Computed values

We ran DFT (PBEsol) on monoclinic Zn₆S₅O [Pm] and found that its bulk modulus is 84 GPa.
When Ti3Se2S4 [C2/m] is calculated with vdW-DF3-opt2, the bulk modulus is 40 GPa.
When triclinic Na₂CdSnSe₃S [P1] is calculated with DFT (PBEsol), the bulk modulus is 24 GPa.
Experimentally, SrO (Fm-3m) has a bulk modulus of 87.3 GPa (298 K, adiabatic). We ran AFQMC on zinc-blende strontium oxide [F4̄3m] and found that its bulk modulus is 65 GPa.
When LiYPtSn [F-43m] is calculated with DFT (PBEsol), the bulk modulus is 105 GPa.
We ran DFT (PBEsol) on PdPtTe2 [Pmmm] and found that its bulk modulus is 81 GPa.
When trigonal Ba-Au compound Ba₂Au [P3̄m1] is calculated with hybrid DFT (HSE06), the bulk modulus is 11 GPa.
In the lab, CdSe (P63mc) at ambient pressure shows a bulk modulus of 55 GPa. We ran DFT (PBEsol) on wurtzite CdSe [P63mc] (at 4 GPa) and found that its bulk modulus is 70 GPa.
When tetragonal CuIn₂AsTe₂ [I4̄m2] is calculated with PET-OMAD-S (machine-learned potential), the bulk modulus is 50 GPa.
When NaCaBi [F-43m] is calculated with DFT (LDA), the bulk modulus is 30 GPa.
We ran PET-OMAD-S (machine-learned potential) on monoclinic ScBiSe₃ (scandium bismuth selenide) [P2₁/m] and found that its bulk modulus is 32 GPa.
When CoIr5Ni3 [P31m] is calculated with DFT (PBEsol), the bulk modulus is 304 GPa.
We ran hybrid DFT (HSE06) on orthorhombic Rh-Pt-Cu-Al compound Rh₂PtCuAl₄ [C222] and found that its bulk modulus is 184 GPa.
We ran PET-OMat-S (machine-learned potential) on FeNbF6 [Fm-3m] and found that its bulk modulus is 72 GPa.
We ran DFT (LDA) on trigonal Bi₄Sb₂S₃ [P3̄m1] and found that its bulk modulus is 50 GPa.
When rhombohedral ZrNbMoP₃ (zirconium niobium molybdenum phosphide) [R3] is calculated with PET-MAD-S 1.6 (machine-learned potential), the bulk modulus is 156 GPa.
When tetragonal YHfAs (yttrium hafnium arsenide) [P4/nmm] is calculated with hybrid DFT (HSE06), the bulk modulus is 102 GPa.
When Ta2Nb2Mo3Pt [Pmmm] is calculated with MACE-MPA-0 (machine-learned potential), the bulk modulus is 248 GPa.
We ran hybrid DFT (HSE06) on hexagonal Ag₃In₂Ge (silver indium germanide) [P6/mmm] and found that its bulk modulus is 64 GPa.
We ran PET-OMat-S (machine-learned potential) on Sm6ZnCu2Al3 [Cmmm] and found that its bulk modulus is 57 GPa.
We ran DFT (LDA) on monoclinic Rb₂NaTlI₄ (rubidium sodium thallium iodide) [P2/m] and found that its bulk modulus is 18 GPa.
We ran DFT (PBEsol) on tetragonal Zr-Mo-Cu compound Zr₂MoCu [P4/mmm] and found that its bulk modulus is 139 GPa.
We ran HSEsol on rhombohedral PtNi₂Si₄ (platinum nickel silicide) [R3̄m] and found that its bulk modulus is 195 GPa.
We ran HISS on CsKTl2Pb2 [P4mm] and found that its bulk modulus is 14 GPa.
We ran PET-MAD-S 1.6 (machine-learned potential) on tetragonal CuHg₂AlTe₄ (copper mercury aluminum telluride) [I4̄] and found that its bulk modulus is 46 GPa.
We ran MACE-MPA-0 (machine-learned potential) on monoclinic Co-Pt-Cu-Ni compound Co₃Pt₆CuNi₂ [C2/m] and found that its bulk modulus is 221 GPa.
When tetragonal Ta-Co-Al compound TaCo₂Al [P4/mmm] is calculated with PET-OMAD-S (machine-learned potential), the bulk modulus is 200 GPa.
We ran DFT (PBEsol) on orthorhombic Sc₄BiSb₃ (scandium bismuth antimonide) [Cmmm] and found that its bulk modulus is 70 GPa.
We ran DFT (PBEsol) on trigonal Y₃LuO₆ (yttrium lutetium oxide) [P3m1] and found that its bulk modulus is 154 GPa.
When cubic NaRa₂O₆Cl [Fm3̄m] is calculated with DFT (PBEsol), the bulk modulus is 90 GPa.
When orthorhombic CaSnTi₂O₆ (calcium tin titanium oxide) [Amm2] is calculated with DFT (LDA), the bulk modulus is 100 GPa.
When tetragonal Zr-Mo-Pd compound Zr₂MoPd [P4/mmm] is calculated with DFT (PBEsol), the bulk modulus is 158 GPa.